Simulation summary

compound, system, functional, remark, result
O_i in a supercell of m-HfO2(010) between TiN(001) electrode slabs, "N = 9.4×10¹³ cm⁻², 2.1 Å from the electrode's outermost plane at interface 2", PBEsol, one site in one model; the defect moves or rebonds away from this site; includes another atom's leaving its site, "ΔN_Bader of the electrode due to the defect (positive for electrons gained) -0.05; qB(O), the net Bader charge -1.31 e"
Al on Hf's site in a stack of monoclinic HfO2(001) between TaN(001) electrodes, "8.8 Å from the electrode's outer plane at interface 2, in the monoclinic HfO2, at a site bonded to 7 O, 7.5×10¹³ per cm²", HSE06, one site in one model; another charge is nearly as low, "ΔN_Bader of the electrode due to the defect (positive for electrons gained) 0.07; nearest-neighbor distance of the Al atom, to O 1.83 Å; qB(Al), the net Bader charge 2.58 e"
interstitial O in a stack of monoclinic HfO2(010) between Mo(110) electrodes with 5.6 more O per nm², "N = 9.4×10¹³ cm⁻², 1.5 Å from the electrode's outermost plane at interface 2", r2SCAN, one site in one model, "ΔN_Bader of the electrode due to the defect (positive for electrons gained) -0.92; nearest-neighbor distance of the O atom, to Hf 1.98 Å; qB(O), the net Bader charge -1.20 e"
oxygen vacancy in Pt(111)/a-HfO2/Pt(111) stack, "site in the amorphous HfO2 film with 3 Hf bonds, 3.5 Å from the electrode's outermost plane at interface 1, 9.9×10¹³ cm⁻²", r2SCAN, one site in one model; includes another atom's leaving its site, ΔN_Bader of the electrode due to the defect (positive for electrons gained) 0.81; minimum Hf-Hf distance across the vacant site 3.18 Å
Mg on Al's site in a stack of amorphous Al2O3 between Mo(110) electrodes with 6.2 more O per nm², "2.5 Å from the electrode's outer plane at interface 1, at a site bonded to 5 O, 8.9×10¹³ per cm²", PBEsol, one site in one model, "ΔN_Bader of the electrode due to the defect (positive for electrons gained) -0.34; qB(Mg), the net Bader charge 1.71 e"
N on O's site in a stack of orthorhombic Hf0.5Zr0.5O2 between TiN(111) electrodes, "8.8 Å from the electrode's outer plane at interface 2, in the orthorhombic Hf0.5Zr0.5O2, at a site bonded to 2 Hf + 1 Zr, 6.3×10¹³ per cm²", HSE06, one site in one model; run without spin, "ΔN_Bader of the electrode due to the defect (positive for electrons gained) -0.08; nearest-neighbor distance of the N atom, to Zr 2.04 Å; qB(N), the net Bader charge -1.74 e"
O vacancy in a stack of amorphous Al2O3 sandwiched between TiN(001) electrodes, "2.2 Å from the outermost atomic plane of the electrode at interface 1, coordinated by 3 Al and 1 Ti, 8.6×10¹³ cm⁻²", LAK, one site in one model, ΔN_Bader of the electrode due to the defect (positive for electrons gained) 0.14
Nb replacing Hf in the Ti3AlC(001)/m-HfO2(001)/Ti3AlC(001) MIM stack, "z = 2.2 Å from the electrode's outer plane, interface 1, 6 O coordination, 7.5×10¹³ cm⁻²", HSE06, one site in one model; run without spin, "ΔN_Bader of the electrode due to the defect (positive for electrons gained) -0.57; qB(Nb), the net Bader charge 1.24 e"